First-principles data

Sr5Mg4Zn [P4/mmm], Hg-for-Zn substitution (HgZn), 1 of 4 replaced | DFT (PBEsol) | average DOS within approximately ±0.4 eV of the Fermi level: 0.842 states/eV per atom
BiCo2F9 [P321], Cl substituting for F (next to 1 Co), 1 in 27 | r2SCAN meta-GGA (remark: not the ground state; doubtful: the cells may differ in a second way, such as a distortion that only some of them made, so their differences needn't come from the stated change) | unit-cell parameter c: 7.362 angstrom | lattice volume change on a per-atom basis: 3.088 %
K2MgGeS4 [I-42m] | DFT (PBEsol) | volume: 23.1 Å3/atom
Ga7AlN6P2 [P3m1] | r2SCAN meta-GGA | average DOS within approximately ±0.4 eV of the Fermi level: 0.043 states/eV per atom